Calculated properties

Y4Al5Zn (Amm2, No. 38) was studied in DFT-HSE06, where its density of states within about 0.4 eV of the Fermi level equals 0.556 states/eV per atom.
Within DFT-r2SCAN, HfZr7O4 (Cm) is found to have a density of states within about 0.4 eV of the Fermi level of 0.433 states/eV per atom, a shear modulus (Hill average) of 105.0 GPa, a Young's modulus (Hill average) of 260.5 GPa, an energy of mixing from Zr2O and Hf2O in the Pnnm structure of 0.732 meV/atom, a Poisson's ratio (Hill average) of 0.240 and a longitudinal speed of sound in a polycrystal of 6.311 km/s.
Hf incorporated on the Co sublattice (Hf_Co) in C15 TiCo2 (Fd-3m, No. 227) (1/16 substitution) was studied in DFT-r2SCAN, where its density of states within about 0.4 eV of the Fermi level equals 1.323 states/eV per atom.
CaMg2LaAg4 (R-3m, No. 166) was studied in DFT (LDA), where its density of states within about 0.4 eV of the Fermi level equals 0.559 states/eV per atom.
BaMg5Ga2 (Immm) was studied in DFT-HSE06, where its density of states within about 0.4 eV of the Fermi level equals 0.340 states/eV per atom.
NiNb2S4Te2 (C2/m, No. 12) was studied in r²SCAN+D3(BJ), where its density of states within about 0.4 eV of the Fermi level equals 0.227 states/eV per atom.
Within r²SCAN+SOC, Cu incorporated on the Pt sublattice (Cu_Pt) in VPt2Pd6 (Fmmm, No. 69) (1/6 substitution) is found to have a density of states within about 0.4 eV of the Fermi level of 0.922 states/eV per atom.
Within DFT-HSE06, Y2Pd2Al (P4/mbm) is found to have a density of states within about 0.4 eV of the Fermi level of 0.492 states/eV per atom.
TiNb2Cu12 (I4/m, No. 87) was studied in DFT-HSE06, where its density of states within about 0.4 eV of the Fermi level equals 0.442 states/eV per atom.
Within DFT-r2SCAN, the neutral Al self-interstitial (Al_i) in AgAl6 (R-3m, No. 166) (cell size N_atoms = 28) is found to have a density of states within about 0.4 eV of the Fermi level of 0.317 states/eV per atom.
Within DFT-HSE06, Cr incorporated on the Fe sublattice (Cr_Fe) in Mn2FeCo (Pmm2, No. 25) (1/8 substitution) is found to have a density of states within about 0.4 eV of the Fermi level of 0.733 states/eV per atom.
Within DFT-r2SCAN, a neutral Sr vacancy (V_Sr) in SrMgCu2 (P6_3/mmc, No. 194) (cell size N_atoms = 32) is found to have a density of states within about 0.4 eV of the Fermi level of 0.444 states/eV per atom.
Nb on a lattice site (Nb_Sn) in diamond cubic elemental tin (1/32 substitution) was studied in DFT-r2SCAN, where its density of states within about 0.4 eV of the Fermi level equals 0.227 states/eV per atom.
Within DFT-HSE06, half-Heusler ErNiSb is found to have a density of states within about 0.4 eV of the Fermi level of 0.032 states/eV per atom, a spin polarisation near the Fermi level of 4.98 % and a largest spin moment on one atom of 3.016 μB.
Within AM05, VRhSb (F-43m) is found to have a density of states within about 0.4 eV of the Fermi level of 0.983 states/eV per atom, a spin polarisation near the Fermi level of 87.35 % and a largest spin moment on one atom of 1.103 μB.
Within SG4, a neutral La vacancy (V_La) (site 2 of 2) in La6CuSe5 (C2/m, No. 12) (cell size N_atoms = 36) is found to have a density of states within about 0.4 eV of the Fermi level of 0.655 states/eV per atom.
Within DFT-HSE06, a neutral Cu vacancy (next to 6 In and 3 Sc) in ScCuIn (P31m) (27-atom cell) is found to have a density of states within about 0.4 eV of the Fermi level of 0.384 states/eV per atom.
Within BEEF-vdW, Ag incorporated on the Ir sublattice (Ag_Ir) in Cu3Au-type TiIr3 (1/24 substitution) is found to have a density of states within about 0.4 eV of the Fermi level of 0.720 states/eV per atom.
A neutral interstitial C atom (C_i) in SrNiCu2 (R3m, No. 160) (cell size N_atoms = 32) was studied in DFT-HSE06, where its density of states within about 0.4 eV of the Fermi level equals 0.367 states/eV per atom.
Within GAM, a neutral Co-on-Pt antisite defect (Co_Pt) in Ca2CoPtN (P4/mmm, No. 123) (cell size N_atoms = 30) is found to have a density of states within about 0.4 eV of the Fermi level of 0.583 states/eV per atom, a spin polarisation near the Fermi level of -24.68 %, a net spin moment of the cell of 2.388 μB and a largest spin moment on one atom of 1.820 μB.
H incorporated on the O sublattice (H_O) in infinite-layer SrCuO2 (P4/mmm, No. 123) (1/16 substitution) was studied in DFT-r2SCAN, where its density of states within about 0.4 eV of the Fermi level equals 0.173 states/eV per atom.
Within M11-L, Ga substituting for Al in NbMnIrAl (F-43m) (25% Ga) (remark: doubtful: the average over energy may be far from the value at the Fermi level itself, and can even change the other way) is found to have a density of states within about 0.4 eV of the Fermi level of 0.111 states/eV per atom.
Within DFT-HSE06, a neutral La vacancy (V_La) in La2PdZnAs2O2 (P-4m2, No. 115) (cell size N_atoms = 32) is found to have a density of states within about 0.4 eV of the Fermi level of 0.283 states/eV per atom.
Within DFT-r2SCAN, Al incorporated on the As sublattice (Al_As) in silver orthoarsenate (Ag3AsO4) (P-43n, No. 218) (1/4 substitution) is found to have a density of states within about 0.4 eV of the Fermi level of 0.386 states/eV per atom.